Relaxed structures from a DFT study of the solute Pb on the (111) surface of Cu (Fm-3m); unreconstructed, with the A step (close-packed, with a square microfacet), on the vicinal (557) surface with terraces 12.4 Å wide, one Pb per 7.6 Å of step

They can include metastable forms, forms that only their symmetry keeps from distorting, and reference structures, such as a clean host or a free molecule. Many lattices were held, and may come from another functional.

A slab (83 Cu and 1 Pb atoms), relaxed in PBEsol with the first 42 atoms held:
84
Lattice="7.5721 0 0 3.786 12.5568 0 0 0 23.7" pbc="T T F"
Cu 3.155 8.561 5.507
Cu 5.679 8.561 5.507
Cu 8.203 8.561 5.507
Cu 4.417 10.718 5.866
Cu 6.941 10.718 5.866
Cu 9.465 10.718 5.866
Cu 1.893 0.317 6.224
Cu 4.417 0.317 6.224
Cu 6.941 0.317 6.224
Cu 3.155 2.473 6.583
Cu 5.679 2.473 6.583
Cu 8.203 2.473 6.583
Cu 1.893 4.63 6.942
Cu 4.417 4.63 6.942
Cu 6.941 4.63 6.942
Cu 3.155 6.786 7.301
Cu 5.679 6.786 7.301
Cu 8.203 6.786 7.301
Cu 4.417 8.942 7.659
Cu 6.941 8.942 7.659
Cu 9.465 8.942 7.659
Cu 5.679 11.098 8.018
Cu 8.203 11.098 8.018
Cu 10.727 11.098 8.018
Cu 0.631 0.698 8.377
Cu 3.155 0.698 8.377
Cu 5.679 0.698 8.377
Cu 1.893 2.854 8.736
Cu 4.417 2.854 8.736
Cu 6.941 2.854 8.736
Cu 3.155 5.01 9.094
Cu 5.679 5.01 9.094
Cu 8.203 5.01 9.094
Cu 4.417 7.166 9.453
Cu 6.941 7.166 9.453
Cu 9.465 7.166 9.453
Cu 3.155 9.322 9.812
Cu 5.679 9.322 9.812
Cu 8.203 9.322 9.812
Cu 4.417 11.479 10.171
Cu 6.941 11.479 10.171
Cu 9.465 11.479 10.171
Cu 1.894 1.073 10.509
Cu 4.416 1.073 10.509
Cu 6.941 1.071 10.513
Cu 3.155 3.236 10.866
Cu 5.679 3.235 10.864
Cu 8.203 3.235 10.864
Cu 1.893 5.401 11.237
Cu 4.417 5.401 11.237
Cu 6.941 5.397 11.232
Cu 5.679 7.542 11.599
Cu 8.203 7.542 11.599
Cu 3.155 7.55 11.605
Cu 6.941 9.703 11.944
Cu 4.404 9.707 11.963
Cu 9.478 9.707 11.963
Cu 10.727 11.841 12.32
Cu 5.674 11.856 12.303
Cu 8.208 11.856 12.303
Cu 0.632 1.463 12.641
Cu 3.155 1.465 12.643
Cu 5.678 1.463 12.641
Cu 1.893 3.648 12.987
Cu 4.417 3.648 12.987
Cu 6.941 3.642 12.985
Cu 3.155 5.798 13.421
Cu 5.688 5.795 13.42
Cu 8.194 5.795 13.42
Cu 4.443 7.908 13.722
Cu 6.941 7.946 13.724
Cu 9.439 7.908 13.722
Cu 5.716 10.101 14.081
Cu 8.166 10.101 14.081
Cu 4.442 12.286 14.436
Cu 6.941 12.257 14.423
Cu 9.44 12.286 14.436
Cu 1.898 1.832 14.771
Cu 4.412 1.832 14.771
Cu 6.941 1.829 14.769
Pb 3.155 9.946 14.937
Cu 3.155 3.934 15.05
Cu 5.679 3.93 15.048
Cu 8.203 3.93 15.048

A slab (83 Cu and 1 Pb atoms), relaxed in PBEsol with the first 42 atoms held:
84
Lattice="7.5721 0 0 3.786 12.5568 0 0 0 23.7" pbc="T T F"
Cu 3.155 8.561 5.507
Cu 5.679 8.561 5.507
Cu 8.203 8.561 5.507
Cu 4.417 10.718 5.866
Cu 6.941 10.718 5.866
Cu 9.465 10.718 5.866
Cu 1.893 0.317 6.224
Cu 4.417 0.317 6.224
Cu 6.941 0.317 6.224
Cu 3.155 2.473 6.583
Cu 5.679 2.473 6.583
Cu 8.203 2.473 6.583
Cu 1.893 4.63 6.942
Cu 4.417 4.63 6.942
Cu 6.941 4.63 6.942
Cu 3.155 6.786 7.301
Cu 5.679 6.786 7.301
Cu 8.203 6.786 7.301
Cu 4.417 8.942 7.659
Cu 6.941 8.942 7.659
Cu 9.465 8.942 7.659
Cu 5.679 11.098 8.018
Cu 8.203 11.098 8.018
Cu 10.727 11.098 8.018
Cu 0.631 0.698 8.377
Cu 3.155 0.698 8.377
Cu 5.679 0.698 8.377
Cu 1.893 2.854 8.736
Cu 4.417 2.854 8.736
Cu 6.941 2.854 8.736
Cu 3.155 5.01 9.094
Cu 5.679 5.01 9.094
Cu 8.203 5.01 9.094
Cu 4.417 7.166 9.453
Cu 6.941 7.166 9.453
Cu 9.465 7.166 9.453
Cu 3.155 9.322 9.812
Cu 5.679 9.322 9.812
Cu 8.203 9.322 9.812
Cu 4.417 11.479 10.171
Cu 6.941 11.479 10.171
Cu 9.465 11.479 10.171
Cu 1.891 1.083 10.509
Cu 4.417 1.086 10.503
Cu 6.943 1.083 10.509
Cu 3.152 3.246 10.873
Cu 5.682 3.246 10.873
Cu 8.203 3.244 10.878
Cu 4.417 5.402 11.242
Cu 1.878 5.403 11.274
Cu 6.956 5.403 11.274
Cu 3.153 7.541 11.596
Cu 5.682 7.541 11.596
Cu 8.203 7.54 11.606
Cu 4.417 9.71 11.949
Cu 6.94 9.724 11.933
Cu 9.466 9.724 11.933
Cu 5.678 11.878 12.298
Cu 8.203 11.876 12.289
Cu 10.728 11.878 12.298
Cu 3.161 1.471 12.637
Cu 5.673 1.471 12.637
Cu 0.631 1.471 12.653
Cu 1.876 3.639 13.018
Cu 6.958 3.639 13.018
Cu 4.417 3.652 13
Cu 3.177 5.813 13.428
Cu 5.657 5.813 13.428
Cu 4.417 7.977 13.722
Cu 6.887 8.049 13.703
Cu 9.519 8.049 13.703
Cu 3.166 10.119 14.08
Cu 5.668 10.119 14.08
Cu 8.203 10.105 14.071
Cu 4.417 12.2 14.432
Cu 6.958 12.194 14.423
Cu 9.448 12.194 14.423
Pb 8.203 5.971 14.538
Cu 1.932 1.684 14.769
Cu 6.902 1.684 14.769
Cu 4.417 1.772 14.77
Cu 3.142 3.859 15.06
Cu 5.692 3.859 15.06
Cu 8.203 3.569 15.25

A slab (83 Cu and 1 Pb atoms), relaxed in PBEsol with the first 42 atoms held:
84
Lattice="7.5721 0 0 3.786 12.5568 0 0 0 23.7" pbc="T T F"
Cu 3.155 8.561 5.507
Cu 5.679 8.561 5.507
Cu 8.203 8.561 5.507
Cu 4.417 10.718 5.866
Cu 6.941 10.718 5.866
Cu 9.465 10.718 5.866
Cu 1.893 0.317 6.224
Cu 4.417 0.317 6.224
Cu 6.941 0.317 6.224
Cu 3.155 2.473 6.583
Cu 5.679 2.473 6.583
Cu 8.203 2.473 6.583
Cu 1.893 4.63 6.942
Cu 4.417 4.63 6.942
Cu 6.941 4.63 6.942
Cu 3.155 6.786 7.301
Cu 5.679 6.786 7.301
Cu 8.203 6.786 7.301
Cu 4.417 8.942 7.659
Cu 6.941 8.942 7.659
Cu 9.465 8.942 7.659
Cu 5.679 11.098 8.018
Cu 8.203 11.098 8.018
Cu 10.727 11.098 8.018
Cu 0.631 0.698 8.377
Cu 3.155 0.698 8.377
Cu 5.679 0.698 8.377
Cu 1.893 2.854 8.736
Cu 4.417 2.854 8.736
Cu 6.941 2.854 8.736
Cu 3.155 5.01 9.094
Cu 5.679 5.01 9.094
Cu 8.203 5.01 9.094
Cu 4.417 7.166 9.453
Cu 6.941 7.166 9.453
Cu 9.465 7.166 9.453
Cu 3.155 9.322 9.812
Cu 5.679 9.322 9.812
Cu 8.203 9.322 9.812
Cu 4.417 11.479 10.171
Cu 6.941 11.479 10.171
Cu 9.465 11.479 10.171
Cu 1.89 1.08 10.513
Cu 4.417 1.079 10.508
Cu 6.944 1.08 10.513
Cu 3.151 3.237 10.863
Cu 5.683 3.237 10.863
Cu 8.203 3.239 10.861
Cu 1.893 5.399 11.239
Cu 4.417 5.399 11.241
Cu 6.941 5.399 11.239
Cu 3.154 7.538 11.609
Cu 5.68 7.538 11.609
Cu 8.203 7.546 11.602
Cu 4.417 9.702 11.951
Cu 6.939 9.706 11.951
Cu 9.467 9.706 11.951
Cu 5.676 11.868 12.302
Cu 8.203 11.865 12.302
Cu 10.73 11.868 12.302
Cu 3.153 1.47 12.641
Cu 5.681 1.47 12.641
Cu 0.631 1.483 12.656
Cu 4.417 3.64 12.972
Cu 1.876 3.651 12.997
Cu 6.958 3.651 12.997
Cu 3.157 5.799 13.435
Cu 5.677 5.799 13.435
Cu 8.203 5.824 13.415
Cu 4.417 7.95 13.734
Cu 6.939 7.951 13.734
Cu 9.467 7.951 13.734
Cu 3.156 10.085 14.082
Cu 5.678 10.085 14.082
Cu 8.203 10.08 14.082
Cu 4.417 12.217 14.428
Cu 6.941 12.211 14.422
Cu 9.465 12.211 14.422
Cu 1.898 1.778 14.766
Cu 4.417 1.772 14.757
Cu 6.936 1.778 14.766
Cu 3.202 3.89 15.046
Cu 5.632 3.89 15.046
Pb 8.203 4.142 15.658

A slab (84 Cu and 1 Pb atoms), relaxed in PBEsol with the first 42 atoms held:
85
Lattice="7.5721 0 0 3.786 12.5568 0 0 0 23.7" pbc="T T F"
Cu 3.155 8.561 5.507
Cu 5.679 8.561 5.507
Cu 8.203 8.561 5.507
Cu 4.417 10.718 5.866
Cu 6.941 10.718 5.866
Cu 9.465 10.718 5.866
Cu 1.893 0.317 6.224
Cu 4.417 0.317 6.224
Cu 6.941 0.317 6.224
Cu 3.155 2.473 6.583
Cu 5.679 2.473 6.583
Cu 8.203 2.473 6.583
Cu 1.893 4.63 6.942
Cu 4.417 4.63 6.942
Cu 6.941 4.63 6.942
Cu 3.155 6.786 7.301
Cu 5.679 6.786 7.301
Cu 8.203 6.786 7.301
Cu 4.417 8.942 7.659
Cu 6.941 8.942 7.659
Cu 9.465 8.942 7.659
Cu 5.679 11.098 8.018
Cu 8.203 11.098 8.018
Cu 10.727 11.098 8.018
Cu 0.631 0.698 8.377
Cu 3.155 0.698 8.377
Cu 5.679 0.698 8.377
Cu 1.893 2.854 8.736
Cu 4.417 2.854 8.736
Cu 6.941 2.854 8.736
Cu 3.155 5.01 9.094
Cu 5.679 5.01 9.094
Cu 8.203 5.01 9.094
Cu 4.417 7.166 9.453
Cu 6.941 7.166 9.453
Cu 9.465 7.166 9.453
Cu 3.155 9.322 9.812
Cu 5.679 9.322 9.812
Cu 8.203 9.322 9.812
Cu 4.417 11.479 10.171
Cu 6.941 11.479 10.171
Cu 9.465 11.479 10.171
Cu 1.893 1.076 10.513
Cu 4.417 1.076 10.513
Cu 6.941 1.076 10.512
Cu 3.155 3.235 10.867
Cu 5.679 3.239 10.867
Cu 8.203 3.239 10.867
Cu 1.9 5.398 11.233
Cu 4.41 5.398 11.233
Cu 6.941 5.402 11.238
Cu 3.155 7.542 11.625
Cu 5.68 7.549 11.598
Cu 8.202 7.549 11.598
Cu 6.941 9.706 11.95
Cu 4.419 9.697 11.961
Cu 9.464 9.697 11.961
Cu 5.677 11.863 12.305
Cu 8.205 11.863 12.305
Cu 10.727 11.862 12.302
Cu 0.63 1.469 12.649
Cu 3.155 1.464 12.645
Cu 5.68 1.469 12.649
Cu 1.892 3.639 12.996
Cu 4.418 3.639 12.996
Cu 6.941 3.644 12.99
Cu 3.155 5.802 13.439
Cu 5.643 5.807 13.392
Cu 8.239 5.807 13.392
Cu 6.941 7.984 13.748
Cu 4.421 7.955 13.763
Cu 9.461 7.955 13.763
Cu 3.155 10.096 14.086
Cu 5.677 10.102 14.091
Cu 8.205 10.102 14.091
Cu 4.416 12.228 14.432
Cu 6.941 12.227 14.432
Cu 9.466 12.228 14.432
Cu 1.893 1.797 14.769
Cu 4.418 1.797 14.769
Cu 6.941 1.797 14.772
Cu 3.155 3.906 15.062
Cu 5.675 3.91 15.086
Cu 8.207 3.91 15.086
Pb 6.941 6.26 15.811

A slab (84 Cu and 1 Pb atoms), relaxed in PBEsol with the first 42 atoms held:
85
Lattice="7.5721 0 0 3.786 12.5568 0 0 0 23.7" pbc="T T F"
Cu 3.155 8.561 5.507
Cu 5.679 8.561 5.507
Cu 8.203 8.561 5.507
Cu 4.417 10.718 5.866
Cu 6.941 10.718 5.866
Cu 9.465 10.718 5.866
Cu 1.893 0.317 6.224
Cu 4.417 0.317 6.224
Cu 6.941 0.317 6.224
Cu 3.155 2.473 6.583
Cu 5.679 2.473 6.583
Cu 8.203 2.473 6.583
Cu 1.893 4.63 6.942
Cu 4.417 4.63 6.942
Cu 6.941 4.63 6.942
Cu 3.155 6.786 7.301
Cu 5.679 6.786 7.301
Cu 8.203 6.786 7.301
Cu 4.417 8.942 7.659
Cu 6.941 8.942 7.659
Cu 9.465 8.942 7.659
Cu 5.679 11.098 8.018
Cu 8.203 11.098 8.018
Cu 10.727 11.098 8.018
Cu 0.631 0.698 8.377
Cu 3.155 0.698 8.377
Cu 5.679 0.698 8.377
Cu 1.893 2.854 8.736
Cu 4.417 2.854 8.736
Cu 6.941 2.854 8.736
Cu 3.155 5.01 9.094
Cu 5.679 5.01 9.094
Cu 8.203 5.01 9.094
Cu 4.417 7.166 9.453
Cu 6.941 7.166 9.453
Cu 9.465 7.166 9.453
Cu 3.155 9.322 9.812
Cu 5.679 9.322 9.812
Cu 8.203 9.322 9.812
Cu 4.417 11.479 10.171
Cu 6.941 11.479 10.171
Cu 9.465 11.479 10.171
Cu 1.895 1.081 10.508
Cu 4.417 1.075 10.515
Cu 6.939 1.081 10.508
Cu 3.157 3.237 10.867
Cu 5.678 3.237 10.867
Cu 8.203 3.248 10.861
Cu 1.896 5.403 11.242
Cu 4.417 5.405 11.242
Cu 6.938 5.403 11.242
Cu 3.159 7.548 11.621
Cu 5.675 7.548 11.621
Cu 8.203 7.541 11.615
Cu 4.417 9.711 11.94
Cu 6.949 9.704 11.939
Cu 9.457 9.704 11.939
Cu 5.68 11.869 12.291
Cu 8.203 11.86 12.325
Cu 10.726 11.869 12.291
Cu 0.631 1.478 12.633
Cu 3.155 1.457 12.655
Cu 5.679 1.457 12.655
Cu 1.894 3.65 12.99
Cu 4.417 3.648 12.987
Cu 6.94 3.65 12.99
Cu 3.159 5.813 13.439
Cu 5.675 5.813 13.439
Cu 8.203 5.807 13.433
Cu 6.945 7.948 13.746
Cu 9.461 7.948 13.746
Cu 4.417 7.969 13.783
Cu 3.112 10.081 14.056
Cu 5.722 10.081 14.056
Cu 8.203 10.083 14.103
Cu 4.417 12.275 14.414
Cu 6.933 12.217 14.47
Cu 9.473 12.217 14.47
Cu 1.894 1.808 14.778
Cu 4.417 1.792 14.774
Cu 6.94 1.808 14.778
Cu 3.158 3.907 15.046
Cu 5.676 3.907 15.046
Cu 8.203 3.912 15.048
Pb 4.417 10.42 16.337

A slab (84 Cu and 1 Pb atoms), relaxed in PBEsol with the first 42 atoms held:
85
Lattice="7.5721 0 0 3.786 12.5568 0 0 0 23.7" pbc="T T F"
Cu 3.155 8.561 5.507
Cu 5.679 8.561 5.507
Cu 8.203 8.561 5.507
Cu 4.417 10.718 5.866
Cu 6.941 10.718 5.866
Cu 9.465 10.718 5.866
Cu 1.893 0.317 6.224
Cu 4.417 0.317 6.224
Cu 6.941 0.317 6.224
Cu 3.155 2.473 6.583
Cu 5.679 2.473 6.583
Cu 8.203 2.473 6.583
Cu 1.893 4.63 6.942
Cu 4.417 4.63 6.942
Cu 6.941 4.63 6.942
Cu 3.155 6.786 7.301
Cu 5.679 6.786 7.301
Cu 8.203 6.786 7.301
Cu 4.417 8.942 7.659
Cu 6.941 8.942 7.659
Cu 9.465 8.942 7.659
Cu 5.679 11.098 8.018
Cu 8.203 11.098 8.018
Cu 10.727 11.098 8.018
Cu 0.631 0.698 8.377
Cu 3.155 0.698 8.377
Cu 5.679 0.698 8.377
Cu 1.893 2.854 8.736
Cu 4.417 2.854 8.736
Cu 6.941 2.854 8.736
Cu 3.155 5.01 9.094
Cu 5.679 5.01 9.094
Cu 8.203 5.01 9.094
Cu 4.417 7.166 9.453
Cu 6.941 7.166 9.453
Cu 9.465 7.166 9.453
Cu 3.155 9.322 9.812
Cu 5.679 9.322 9.812
Cu 8.203 9.322 9.812
Cu 4.417 11.479 10.171
Cu 6.941 11.479 10.171
Cu 9.465 11.479 10.171
Cu 1.893 1.075 10.513
Cu 4.417 1.082 10.508
Cu 6.941 1.082 10.508
Cu 3.155 3.237 10.867
Cu 5.679 3.236 10.868
Cu 8.203 3.237 10.867
Cu 1.893 5.407 11.248
Cu 4.417 5.403 11.245
Cu 6.941 5.403 11.245
Cu 3.161 7.544 11.602
Cu 5.679 7.543 11.633
Cu 8.197 7.544 11.602
Cu 4.423 9.702 11.945
Cu 6.935 9.702 11.945
Cu 9.465 9.711 11.928
Cu 5.679 11.856 12.312
Cu 8.202 11.871 12.296
Cu 10.728 11.871 12.296
Cu 0.631 1.462 12.649
Cu 3.155 1.462 12.649
Cu 5.679 1.458 12.653
Cu 1.893 3.647 12.987
Cu 4.417 3.649 12.988
Cu 6.941 3.649 12.988
Cu 3.159 5.805 13.443
Cu 5.679 5.811 13.443
Cu 8.199 5.805 13.443
Cu 9.465 7.929 13.71
Cu 4.411 7.958 13.773
Cu 6.947 7.958 13.773
Cu 3.195 10.116 14.064
Cu 5.679 10.095 14.102
Cu 8.163 10.116 14.064
Cu 4.42 12.235 14.441
Cu 6.938 12.235 14.441
Cu 9.465 12.21 14.466
Cu 1.893 1.799 14.773
Cu 4.419 1.793 14.773
Cu 6.939 1.793 14.773
Cu 3.156 3.9 15.046
Cu 5.679 3.901 15.046
Cu 8.202 3.9 15.046
Pb 9.465 9.085 16.13
